At the DFT-HSE06 level, gold substituting for indium (AuIn) in cubic ordered In0.25Al0.75As in P-43m (an ordered alloy) shows a r_min(Au–As), charge state q = -2 of 2.53 Å and a displacement of Au from the lattice site in charge state -2 of 0.02 Å.
According to DFT-r2SCAN, Au on Al's site in luzonite Ga3AlAs4 in P-43m (an ordered alloy) (remark: this charge state isn't settled) has a r_min(Au–As), charge state q = 0 of 2.50 Å and a displacement of Au from the lattice site in charge state 0 of 0.02 Å.